Calculated properties

Q: What does SCAN+rVV10 give for a slab model of the (10-10) surface of AgCa2 (ca. 7 Å thick, outermost calcium exchanged for magnesium)?
A: The calculated bandgap is 0.00 eV.

Q: What does r2SCAN give for the (100) tetragonal NiHf2Si2 surface [#127] (t_film = 9.2 Å)?
A: The calculated bandgap is 0.00 eV.

Q: What does r2SCAN give for orthorhombic Sn4PbHgTeSSe4 [#65]?
A: The calculated bandgap is 0.00 eV.

Task: estimate the r2SCAN result for the (100) surface of MgCd4S5 [I-4m2] (4.1 Å film).
Answer: calculated bandgap 2.64 eV

Q: What does HSE06 give for tetragonal Pt3RhRu4 [#99]?
A: The calculated bandgap is 0.00 eV.

Task: estimate the WC result for the (10-11) rhombohedral Sn10Au4Ni surface [#166] (t_film = 7.9 Å).
Answer: calculated bandgap 0.00 eV

Q: What does PBEsol give for the (100) surface of Ag3Sn [Imm2] (6.3 Å film)?
A: The calculated bandgap is 0.00 eV.
Measurements on bulk Ag3Sn (Pmmn) find a band gap of 0 eV (a metal, no gap).

Q: What does HSE06 give for an isolated sheet of rhombohedral TcAg2Br6 [#148] (2-layer stack)?
A: The calculated bandgap is 0.00 eV.

Task: estimate the HSE06 result for monoclinic CrVNb2 [#5].
Answer: calculated bandgap 0.00 eV

Task: estimate the r2SCAN result for the (100) tetragonal AlB2N2P surface [#119] (t_film = 4.5 Å).
Answer: calculated bandgap 0.00 eV

Task: estimate the LDA result for monoclinic TlHClBr [#8].
Answer: calculated bandgap 3.13 eV

Task: estimate the PBEsol result for rhombohedral OsBaF6 [#148] (remark: doubtful: the gap is so narrow that the bands may be crossed or inverted).
Answer: calculated bandgap 0.02 eV

Task: estimate the PBEsol result for tetragonal Zn4MoTi5 [#123].
Answer: calculated bandgap 0.00 eV

Q: What does HISS give for rhombohedral Mo2C [#166]?
A: The calculated bandgap is 0.00 eV.
Experimentally, Mo2C (hexagonal, L'3 type, P63/mmc) has a band gap of 0 eV (a metal, no gap).

Q: What does PBEsol give for the (010) monoclinic Pb4SSe3 surface [#12] (t_film = 6.4 Å)?
A: The calculated bandgap is 0.00 eV.

Q: What does HSE06 give for the (110) cubic NbTi surface [#221] (t_film = 4.6 Å)?
A: The calculated bandgap is 0.00 eV.